AlCuTe₂ in Pm, monoclinic by rVV10 -> electron effective mass 0.41 m_e
PbSnGa₂Sr₃ in Imm2, orthorhombic by r2SCAN -> density of states within about 0.2 eV of the Fermi level 0.275 states/eV per atom
Ir₂NbHfCa in I-4m2, tetragonal by r2SCAN -> resistivity times mean free path, ρλ (along c) 15.98 10⁻¹⁶ Ω m²
Al₄NbLu in F-43m, cubic by PBEsol -> bulk modulus 116 GPa